Calculated properties

Calculations on a single Ru adatom on Ti-substituted Cu(100) (Ti in 1/4 of the top layer) with GGA-PBEsol (remark: not checked against measurements; a lower route may have been missed; the adatom is metastable, as it's lower once it enters or rearranges the surface; the added element's arrangement is assumed) yield a hopping diffusion barrier in the easiest direction of 1.199 eV. With RPBE, we obtain for a single Ru adatom on Rh(111) under 1.5% of biaxial tension (remark: not checked against measurements; functionals disagree on its spin) a hopping diffusion barrier in the easiest direction of 0.223 eV. Calculations on a single Ti adatom on a pseudomorphic Ti monolayer on Ta(110) with GGA-PBEsol (remark: not checked against measurements; functionals disagree on its spin; the added element's arrangement is assumed) yield a hopping diffusion barrier in the easiest direction of 0.126 eV. Calculations on a single Al adatom on Co(0001) with RPBE (remark: the same calculation in r2SCAN+rVV10 missed its lab check on barriers) yield a hopping diffusion barrier in the easiest direction of 0.038 eV. Calculations on one Mo atom adsorbed on two Ag monolayers grown pseudomorphically on Ru(0001) with GGA-PBEsol (remark: not checked against measurements; the adatom is metastable, as it's lower once it enters or rearranges the surface; the added element's arrangement is assumed) yield a hopping diffusion barrier in the easiest direction of 0.035 eV. Calculations on a single Co adatom on Mo(110) with Co in a quarter of its top layer with GGA-PBEsol (remark: not checked against measurements; the added element's arrangement is assumed) yield a hopping diffusion barrier in the easiest direction of 0.796 eV and a barrier for exchange with a surface atom of 0.495 eV. Calculations on a single Cu adatom on one layer of pseudomorphic Cu on W(110) with RPBE (remark: not checked against measurements; the added element's arrangement is assumed) yield a hopping diffusion barrier in the easiest direction of 0.258 eV and a barrier for exchange with a surface atom of 0.294 eV. Calculations on a single W adatom on monolayer MoSe2 with GGA-PBEsol (remark: the same calculation in r2SCAN+rVV10 missed its lab check on barriers; the adatom is metastable, as it's lower once it enters or rearranges the surface; it may sink or react before it hops) yield a hopping diffusion barrier in the easiest direction of 0.605 eV. Calculations on an individual Cu atom on the (111) surface of Al with GGA-PBEsol (remark: the same calculation in r2SCAN+rVV10 missed its lab check on barriers) yield a hopping diffusion barrier in the easiest direction of 0.018 eV and a barrier for exchange with a surface atom of 0.462 eV. With GGA-PBEsol, we obtain for an isolated Cu adatom on Ir(111) under 1.5% biaxial tensile strain (remark: not checked against measurements) a hopping diffusion barrier in the easiest direction of 0.164 eV. Calculations on a single Mo adatom on Ti(0001) under 1.5% of biaxial compression with r2SCAN+rVV10 (remark: not checked against measurements; functionals disagree on its spin) yield a hopping diffusion barrier in the easiest direction of 0.022 eV.